With r2SCAN+rVV10, we obtain for Al,W-codoped polar orthorhombic ZrO2 (Pca2₁) with 6.25% Al and 3.12% W on the cation sites (zero pressure, single Zr29Al2WO64 SQS realization, uniform (no nucleation or domain walls) switching via Pbcm with through-plane O displacement past the cations) an average displacement of the anions with respect to the cations of 0.832 Å and a mean effective charge of an anion over its switching displacement of -2.03 e.
With r2SCAN+rVV10, we obtain for polar Pca2₁ Hf0.5Zr0.5O2 containing Lu on 6.25% of cation sites together with compensating O-site vacancies on 1.56% of O sites ((111)-oriented film at +2% epitaxial strain, biaxial, one Hf15Zr15Lu2O63 special quasirandom structure, uniform switching through the Pbcm phase, oxygen ions passing through the cation planes) an average displacement of the anions with respect to the cations of 0.754 Å and a mean effective charge of an anion over its switching displacement of -2.02 e.
Calculations on the polar Pca2₁ phase of HfO2 with 6.25 cat.% Sn ((111)-oriented film at -2% epitaxial strain, biaxial, one Hf30Sn2O64 special quasirandom structure, uniform switching through the Pbcm phase, oxygen ions passing through the cation planes) with r2SCAN+rVV10 yield an average displacement of the anions with respect to the cations of 0.663 Å and a mean effective charge of an anion over its switching displacement of -2.05 e.